* gallium(III) nitride (P6$_{3}$mc), substitutional Cd on the Ga site at a mixed-type threading dislocation with b = a + c, b = 1/3⟨11-23⟩, line direction [0001], slip plane (1-100), lowest-energy core found, one defect every 10.4 Å along the line: r2SCAN distance between cadmium and its closest atom in the bulk, charge -1 2.18 Å, Löwdin charge of Cd in the bulk, charge state -1 1.54 e